{"formula": "orthorhombic Ba2SbSe3", "sg": "Immm, #71", "xc": "r2SCAN+rVV10", "free-carrier plasma energy without interband screening [eV]": 2.56, "minimum unscreened plasma energy over polarizations [eV]": 0.25, "lowest plasmon excitation energy [eV]": 1.40, "energy width of the transparent range above the plasmon [eV]": 1.73, "fraction of incident sunlight absorbed by an opaque specimen [%]": 62, "light transmittance τv of a 10 nm layer [%]": 74}
{"formula": "orthorhombic Hf3CN2", "sg": "Immm, #71", "xc": "DFT-r2SCAN", "free-carrier plasma energy without interband screening [eV]": 7.19, "minimum unscreened plasma energy over polarizations [eV]": 6.24, "lowest plasmon excitation energy [eV]": 18.95, "Q_LSP (−ε′/ε″) at 633 nm": 3.3, "fraction of incident sunlight absorbed by an opaque specimen [%]": 26, "light transmittance τv of a 10 nm layer [%]": 72}
{"formula": "orthorhombic Cs2RbSnSb2", "sg": "Ibam, #72", "xc": "r2SCAN+rVV10", "free-carrier plasma energy without interband screening [eV]": 1.68, "minimum unscreened plasma energy over polarizations [eV]": 0.48, "lowest plasmon excitation energy [eV]": 0.81, "onset of interband transitions [eV]": 0.98, "energy width of the transparent range above the plasmon [eV]": 0.16, "fraction of incident sunlight absorbed by an opaque specimen [%]": 68}
{"formula": "orthorhombic La2NiCu", "sg": "Amm2, #38", "xc": "DFT-r2SCAN", "free-carrier plasma energy without interband screening [eV]": 3.82, "minimum unscreened plasma energy over polarizations [eV]": 3.37, "lowest plasmon excitation energy [eV]": 11.49, "Q_LSP (−ε′/ε″) at 633 nm": 0.27, "fraction of incident sunlight absorbed by an opaque specimen [%]": 39, "light transmittance τv of a 10 nm layer [%]": 27}
{"formula": "tetragonal HfNiPd", "sg": "I4mm, #107", "xc": "DFT-r2SCAN", "free-carrier plasma energy without interband screening [eV]": 4.72, "minimum unscreened plasma energy over polarizations [eV]": 3.57, "lowest plasmon excitation energy [eV]": 11.55, "fraction of incident sunlight absorbed by an opaque specimen [%]": 50, "light transmittance τv of a 10 nm layer [%]": 39, "hyperbolic bandwidth [eV]": 0.00}
{"formula": "orthorhombic La2Mg4IrCu", "sg": "Amm2, #38", "xc": "DFT-r2SCAN", "free-carrier plasma energy without interband screening [eV]": 2.94, "minimum unscreened plasma energy over polarizations [eV]": 1.92, "lowest plasmon excitation energy [eV]": 11.72, "Q_LSP (−ε′/ε″) at 633 nm": 0.21, "fraction of incident sunlight absorbed by an opaque specimen [%]": 40, "light transmittance τv of a 10 nm layer [%]": 25}
{"formula": "CsCl-type GdRh", "xc": "DFT-r2SCAN", "free-carrier plasma energy without interband screening [eV]": 3.93, "lowest plasmon excitation energy [eV]": 11.27, "Q_LSP (−ε′/ε″) at 633 nm": 0.22, "fraction of incident sunlight absorbed by an opaque specimen [%]": 42, "light transmittance τv of a 10 nm layer [%]": 40, "mean imaginary dielectric constant ε₂ due to interband transitions at wavelengths of 800 to 2500 nm": 42}
{"formula": "orthorhombic WMo3Cr4", "sg": "Pmmm, #47", "xc": "DFT-r2SCAN", "free-carrier plasma energy without interband screening [eV]": 6.32, "lowest plasmon excitation energy [eV]": 11.25, "fraction of incident sunlight absorbed by an opaque specimen [%]": 37, "light transmittance τv of a 10 nm layer [%]": 11, "hyperbolic bandwidth [eV]": 0.00, "mean imaginary dielectric constant ε₂ due to interband transitions at wavelengths of 800 to 2500 nm": 32}